Calculated properties

YAM (Y4Al2O9), native yttrium interstitial by r²SCAN with HSE06 band edges → (+3/+2) charge transition level above the VBM 4.74 eV, (+3/+2) charge transition level below the CBM 1.30 eV, (+2/+1) charge transition level above the VBM 4.99 eV, (+2/+1) charge transition level below the CBM 1.05 eV, (+1/0) charge transition level above the VBM 5.19 eV, (+1/0) charge transition level below the CBM 0.85 eV
F1 P1 Sr1 Zn1 (P4/nmm), iron incorporated on the zinc sublattice by r²SCAN with HSE06 band edges → zero-phonon line (ZPL) for electron capture at q = +1 0.95 eV, reorganisation energy λ for electron capture by a centre of charge +1 0.28 eV, average phonon energy for electron capture in charge state +1 29 meV, lower bound on the electron–phonon coupling strength (Huang–Rhys S) for electron capture at defect charge +1 9.7, classical ΔE_b for nonradiative electron capture at charge +1 0.40 eV, vertical emission energy for radiative electron capture by the +1 state 0.67 eV
H1 O4 Rb1 S1 (Pc), oxygen vacancy defect, 2a (0.5, 0.19, 0.08), allowed μ_i giving the lowest defect ΔH_f by r²SCAN with HSE06 band edges (remark: further charges may be stable) → formation energy (charge +2, Fermi level at VBM) -1.84 eV, formation energy (charge +1, Fermi level at VBM) -0.89 eV, formation energy (charge 0, Fermi level at VBM) 0.69 eV
LiNbO3-type MgTiO3, oxygen vacancy defect by r²SCAN with HSE06 band edges (remark: further charges may be stable) → number of unpaired electrons (q = +2) 0.00, number of unpaired electrons (q = +1) 1, number of unpaired electrons (q = 0) 0.00
Ta3Al2C (P4132), dilute Co solute by DFT-r2SCAN (remark: it replaces Al) → solution energy E_sol at solute saturation 0.90 eV, solute relaxation volume -3.1 Å³ per solute atom, solute magnetic moment 1.0 Bohr magnetons
(1 1 0)-oriented F2 La2 Ni1 O3 surface (Cccm), top layer a half-occupied layer of Ni, then F by r²SCAN+U → displacement of surface nickel atoms away from the middle of the slab -0.30 Å
(1 1 0)-oriented Ag1 Ga1 Se1 Te1 surface (I212121), top layer Se, then AgGa and, on the other side, top layer AgGaTe2, then Se by r²SCAN+rVV10 → mean surface energy γ 0.42 J/m2, average of the principal surface stresses (mean of both faces, tension positive) 0.7 N/m
zinc-blende AlAs, In_{i} migration, q=+1 by DFT-HSE06 → ΔE_m for three-dimensional migration 0.63 eV
(0 1 0)-oriented Na1 O6 Os1 Pr2 surface (P21/c), top layer O, then O and Pr by DFT-r2SCAN → displacement of surface oxygen atoms away from the middle of the slab -0.26 Å
Cd2 O17 P6 (P21/c), oxygen vacancy defect, 2a site at (0, 0, 0) by r²SCAN with HSE06 band edges (remark: further charges may be stable; By its imaginary polar vibration the perfect crystal would distort at 0 K, and these numbers are for the undistorted form) → (+2/0) charge transition level above the VBM 2.75 eV, (+2/0) charge transition level below the CBM 3.69 eV
Cu5Zn2Ga2 (C2/m) by DFT-r2SCAN → formation energy from the elements -0.1 eV per atom
LuNi0.5Rh0.5O3 (Pnma), random alloy by r²SCAN+U → E_mix -12.8 meV/atom, interaction parameter Ω -0.256 eV per shared site, spin magnetisation per atom 0.10 μB/atom, crystal density 9.31 g cm⁻³, V/V_Vegard − 1 1.6 %
Al1 F5 Sr1 (P21/c), native aluminum interstitial, under the most favorable growth conditions for the defect by r²SCAN with HSE06 band edges (remark: further charges may be stable) → defect formation energy E^f for a mid-gap Fermi level -1.31 eV
alpha-Mg2SiO4, oxygen vacancy defect, 8d site (0.16, 0.53, 0.28), growth conditions most favorable to the defect by r²SCAN with HSE06 band edges (remark: further charges may be stable) → formation energy (charge +2, Fermi level at VBM) -4.91 eV, formation energy (charge +1, Fermi level at VBM) -1.68 eV, formation energy (charge 0, Fermi level at VBM) 1.60 eV
(1 0 0)-oriented rock-salt TmAs surface (Fm-3m), top layer TmAs, then TmAs by DFT-r2SCAN → work function φ 4.0 eV
Er3 Nd1 S6 (P21/m), native sulfur interstitial, under the most favorable growth conditions for the defect by r²SCAN with HSE06 band edges (remark: further charges may be stable) → formation energy (charge 0, Fermi level at VBM) 1.16 eV, formation energy (charge -1, Fermi level at VBM) 3.60 eV, formation energy (charge -2, Fermi level at VBM) 5.40 eV
Cu2AlBSe4 (I-4), Mg on Cu's site, site 2c at 0 0.5 0.25, in the growth that favours it most by r²SCAN with HSE06 band edges → formation energy (charge +1, Fermi level at VBM) 0.22 eV, formation energy (charge 0, Fermi level at VBM) 2.57 eV, formation energy (charge -1, Fermi level at VBM) 4.57 eV
Si2ON2 (Cmc21), Cl on N's site by r²SCAN with HSE06 band edges → number of unpaired electrons (q = +2) 0.00, number of unpaired electrons (q = 0) 0.00, number of unpaired electrons (q = -1) 1, number of unpaired electrons (q = -2) 0.00
(1 0 0)-oriented Ni4 P4 Ti3 surface (Pm), top layer a half-occupied layer of Ti, then Ni and 2 P and, on the other side, top layer a half-occupied layer of Ti, then Ni by DFT-r2SCAN → mean surface energy γ 1.71 J/m2, average of the principal surface stresses (mean of both faces, tension positive) -0.5 N/m
CuPt-ordered Ga0.5Al0.5As (R3m), carbon incorporated on the arsenic sublattice, 3a site at (0, 0, 0.12) by DFT-HSE06 → (0/-1) charge transition level above the VBM 0.04 eV, (0/-1) charge transition level below the CBM 1.67 eV
wurtzite AlN, oxygen incorporated on the nitrogen sublattice adjacent to oxygen incorporated on the nitrogen sublattice by DFT-HSE06 → pair binding energy for O_{N}• + O_{N}• → (O_{N}-O_{N})•• (energy cost of separating the pair) -0.56 eV, pair binding energy for O_{N}′ + O_{N}• → (O_{N}-O_{N})× (energy cost of separating the pair) 1.20 eV, pair binding energy for O_{N}′ + O_{N}′ → (O_{N}-O_{N})′′ (energy cost of separating the pair) 0.57 eV
(0 0 1)-oriented As2 O8 Pd3 surface (P-1), top layer O, then PdO by DFT-r2SCAN → surface formation energy 0.7 J/m2
Au1 Ba1 S3 Y1 (Cmcm), sulfur vacancy defect, on the 8f position with (x, y, z) = (0, 0.37, 0.55) by r²SCAN with HSE06 band edges (remark: further charges may be stable; By its imaginary polar vibration the perfect crystal would distort at 0 K, and these numbers are for the undistorted form) → FWHM at 300 K of the luminescence from electron capture by a centre of charge +2 0.55 eV
Nb0.75Ti2.25B4 (Immm), substitutionally disordered alloy by DFT-r2SCAN → volume 10 Å³ per atom
Sb2 Te3 (C2/m), antimony vacancy defect, on the 4i (0.02, 0, 0.29) site by r²SCAN+rVV10 with HSE06 band edges → zero-phonon line for hole capture in charge state 0 0.36 eV, Franck-Condon shift d_FC for capture of a hole by a center of charge 0 0.20 eV
α-quartz SiO2, magnesium incorporated on the silicon sublattice adjacent to tin incorporated on the silicon sublattice by DFT-r2SCAN (remark: the host may rearrange around Mg_Si–Sn_Si(+2)) → metastable (+2/+1) charge transition level above the VBM -0.42 eV
Ag2 Cd1 S2 Se2 Sn1 (Fmm2), strontium incorporated on the silver sublattice by DFT-HSE06 → (+1/0) charge transition level above the VBM 0.89 eV, (+1/0) charge transition level below the CBM 0.01 eV
(1 0 1)-oriented Ag1 Hg2 In1 S4 surface (I-42m), top layer a half-occupied layer of Ag, then S, from the bulk band edges by DFT-HSE06 → electron affinity (EA) 5.4 eV
Ca2GeS4 (Pnma), (010) surface, ending in half a plane of Ca over S by r²SCAN+rVV10 → calculated surface electronic gap 2.47 eV
beta-GeS2 (P21/c), fluorine incorporated on the sulfur sublattice, 4e site (0.22, 0.04, 0.38) by r²SCAN+rVV10 with HSE06 band edges (remark: further charges may be stable) → emission linewidth at 300 K for hole capture by the -1 charge state 0.47 eV
m-HfO2, magnesium incorporated on the hafnium sublattice adjacent to the fluorine interstitial by DFT-HSE06 (remark: Mg_Hf–F_i can rearrange into a lower defect) → net spin magnetic moment m_s at defect charge -3 0 Bohr magnetons
BaCa5Te6 (C2/m), F on Te's site, site 4i at 0.26 0 0.74, in the growth that favours it most by r²SCAN+rVV10 with HSE06 band edges (remark: further charges may be stable) → formation energy (charge +1, Fermi level at VBM) -0.70 eV